Simulation summary

Task: estimate the PBE result for Mg3ZnO4 in P4/mmm (remark: doubtful: it includes the strain energy of another functional's geometry).
Answer: energy relative to the R-3m structure -3.08 meV/atom